| crystal | symmetry | case | theory | remark | result |
|---|---|---|---|---|---|
| gaseous AlCl2(NMe3) | - | name: dichloro(trimethylamine)aluminium | ωB97M-V//ωB97X-D3(BJ) | - | change in cation energy upon geometry optimization from the neutral structure -1.20 eV; ΔE<sub>relax</sub> (anion, neutral geometry → anion geometry) -0.77 eV |
| substitutional C at the Ti site 0.2 Å below the Si/Ti-terminated Ti<sub>5</sub>Si<sub>3</sub>(0001) surface | - | structural relaxation displaces carbon from the site | RPBE on rescaled rev-vdW-DF2 geometries | the same calculation in rev-vdW-DF2 missed its lab check on pure metals | C-on-Ti formation energy E<sub>form</sub> (chemical potentials: gas-phase CH<sub>4</sub> − 2 H<sub>2</sub> for C, elemental solid for Ti) 1.97 eV; energy change on moving the impurity to this site from an equivalent site 5.1 Å below the surface -1.72 eV |
| clean W(110) | - | reaction MoCp2H2 → MoH(C5H5)2* + H* (MoCp2H2 = bis(cyclopentadienyl)dihydridomolybdenum) at a full inhibitor layer of (dimethylamino)trimethylsilane (bound by SiMe3(NMe2) → SiC5H14N* + ½ H2; 2.0 per nm²), less one molecule per cell,, in-plane cell area 1.48 nm² | r2SCAN+rVV10 | not checked against measurements | ΔE<sub>rxn</sub> (separated reactants → adsorbed products) -4.20 eV |
| Ti + I system (two neutral atoms in free space) | - | for the lowest-energy unrestricted determinant found | scalar-relativistic r2SCAN | - | net number of unpaired spins at a separation of 0.9 Å 1; net number of unpaired spins at a separation of 1 Å 3; net number of unpaired spins at a separation of 1.1 Å 5; net number of unpaired spins at a separation of 1.2 Å 5; net number of unpaired spins at a separation of 1.3 Å 5; net number of unpaired spins at a separation of 1.4 Å 3 |
| electron-impact ion-pair formation from gas-phase WO<sub>2</sub>F giving WOF⁺ and O⁻ | - | - | CCSD(T)//ωB97X-D3(BJ) | not checked against measurements; some of this molecule's thresholds have a large triples correction | 0 K thermochemical limit for the reaction 14.54 eV |
| corundum (Al<sub>2</sub>O<sub>3</sub>) | - | (C<sub>O</sub>–H<sub>i</sub>) defect complex, charge state +3 | DFT-r2SCAN | - | Bader partial charge q on one oxygen atom lying 2.7 Å from the defect center -1.67 e; Bader partial charge q on one aluminum atom lying 2.8 Å from the defect center 2.51 e; Bader partial charge q on one oxygen atom lying 2.8 Å from the defect center -1.67 e; Bader partial charge q on one oxygen atom lying 2.9 Å from the defect center -1.66 e; Bader partial charge q on one aluminum atom lying 3.0 Å from the defect center 2.49 e; Bader partial charge q on one oxygen atom lying 3.0 Å from the defect center -1.67 e |
| a-InGaZnO<sub>4</sub> (low density, 4.75 g/cc) | - | O atom (bonded to 1 In, 1 Ga and 1 Zn; 3.65 Å from the defect) at interstitial H (charge -1; as H on metal; nearest metals Ga at 1.5 Å, Ga at 3.6 Å, Ga at 3.6 Å and Zn at 3.9 Å) | LAK on r2SCAN geometries | such values missed their lab check; a learned potential made the glass; usually not the lowest form at this charge | ¹⁷O quadrupolar coupling constant C_Q 3.79 MHz |
| amorphous ternary oxide containing gallium and zinc in a mole ratio of 2 to 1 | - | Ga atom (bonded to 4 O; 3.49 Å from the defect) at interstitial H (charge -1; as H on metal; nearest metals Zn at 1.7 Å, Zn at 1.8 Å, Zn at 1.9 Å, Ga at 3.1 Å and Ga at 3.5 Å) | LAK on r2SCAN geometries | such values missed their lab check; a learned potential made the glass; usually not the lowest form at this charge; includes a lasting rearrangement of the glass | C_Q (e²qQ/h) of ⁷¹Ga 12.3 MHz |
| gaseous OsOCl3⁻ | - | singlet, anion of: trichlorooxoosmium | ωB97X-D3(BJ) | - | d(Os–O) 1.671 angstrom; Os(center)–Cl(ligand) distance 2.304 angstrom; smallest Cl–Os–Cl bond angle 98 °; maximum bond angle θ(Cl-Os-Cl) 99 °; θ_Cl-Os-O 119 ° |
| Si-I | - | point defect Ti<sub>i</sub>, q = +2, S = 1, approx. C3v | DFT-HSE06 | - | total spin-up minus spin-down population of the Si atoms 0.70 electrons; total spin-up minus spin-down population of the Ti atoms 1.30 electrons |
| wurtzite GaN | P63mc | Rh on Ga's site, in its lowest form at each charge | DFT-r2SCAN | not checked against measurements | minimum principal component of the elastic dipole tensor, charge state -1, Fermi level at the valence band maximum (positive for expansion) 6.3 eV; second-largest principal value of the elastic dipole tensor P<sub>ij</sub> at q = -1 with the Fermi level at the valence band edge (positive sign for expansion) 6.3 eV; largest principal value of the elastic dipole tensor in charge state -1 with the Fermi level at the VBM (positive for lattice expansion) 9.8 eV |
| H<sub>2</sub>S on pristine cubic (bixbyite) Y<sub>2</sub>O<sub>3</sub>(111) | - | associative (non-dissociative) adsorption at 0.52 nm⁻² | RPA+rSE@PBEsol//r2SCAN+rVV10 | not checked against measurements; at best metastable, as a reacted form is lower in r2SCAN+rVV10 | ΔE<sub>ads</sub> (negative means binding) -0.35 eV |
| diamond-cubic Ge | - | point defect W<sub>i</sub> | DD-RSH-CAM | an unsure finite-size correction; a lower state may be missing; spin-orbit coupling matters here, and is left out; less sure for a partly filled d or f shell; this method missed its lab check | trap level E<sub>t</sub> − E<sub>v</sub> (1+/0) 0.42 eV; trap depth E<sub>c</sub> − E<sub>t</sub> (1+/0) 0.29 eV |
| CH<sub>3</sub>CCHCCH<sub>2</sub> on Al-terminated theta-phase CuAl<sub>2</sub>(001) with a preadsorbed oxygen density of 10.9 × 10¹⁴ atoms/cm² | - | slab cell with a surface area of 1.46 nm² | r2SCAN+rVV10//rev-vdW-DF2 | the same calculation in rev-vdW-DF2 missed its lab check on clean surfaces; the surface itself rearranges; the layer rearranges into a higher form than its reference, and a lower one may exist; the layer has a lower arrangement that the search missed; may include a further rebuilding of the surface | E<sub>f</sub> (vs. CH<sub>4</sub>(g), H<sub>2</sub>(g)) 4.68 eV; weakening of adsorption relative to the clean surface (positive if weaker) -0.45 eV |
| 0.25 ML O(hcp)/Ru(0001)-(2×2) | - | surface Ru atom (bonded to 9 Ru, and to Cl of the adsorbate; 1.2 Å below the adsorbate-free surface's top heavy atom; one of 5 alike) beside reacted TiCl4 (split into Cl3Ti (on O and Ru) and Cl (on Ru)), coverage 0.99 × 10¹⁴ cm⁻² | PBEsol ΔSCF on r2SCAN+rVV10 geometries | its lab check passed, but had no case like this; other products may be lower | binding energy of the Ru 3d5/2 photoemission line (zero at the Fermi level, calibrated using one measured line) 279.77 eV; Ru 3d5/2 CLS relative to the substrate component -0.22 eV |
| In-Ga-Zn oxide (amorphous, 1:3:6 metal atomic ratio) | - | O atom (bonded to 2 Ga and 2 Zn at 1.89 to 2.17 Å), quenched structure 2, no defects | r2SCAN with semicore states | such values missed their lab check; a learned potential made the glass | ¹⁷O quadrupolar coupling constant C_Q -2.51 MHz |